First-principles data

An O atom (bonded to 3 In; 3.41 Å from the defect) at an O vacancy holding two H (charge 0; as two H on metals; the missing O was bonded to 2 Ga and 1 Zn; nearest metals Ga at 1.9 Å, Zn at 2.1 Å, Ga at 2.5 Å, Ga at 3.1 Å and Zn at 3.4 Å) in amorphous InGaZnO4 was studied in r2SCAN (remark: not checked against measurements; a learned potential made the glass; with the core hole its sign may differ), where its initial-state O 1s binding-energy shift (relative to its element's mean in the defect-free film) equals -0.86 eV and its initial-state O 1s binding-energy shift (relative to the same atom without the defect) equals 0.02 eV.